Computed values

BaF₃Fr (space group R3c) | PBEsol | single-crystal elastic constant C44: 9.57 GPa | highest zone-center phonon frequency of the computed cell: 379.7 cm-1 | Poisson's ratio (Voigt–Reuss–Hill average): 0.367 | longitudinal wave velocity of the polycrystalline aggregate: 2.853 km/s | transverse wave speed cT in a polycrystalline solid: 1.309 km/s | elastic Debye temperature θD: 150.8 K